Simulation summary

DFT-r2SCAN gives cubic Sc4PN3 [Pm-3m, #221] (remark: doubtful: the cell and its end members may not have kept one structure) a ΔE_mix vs. Fm-3m ScN and Fm-3m ScP of 378.0 meV/atom.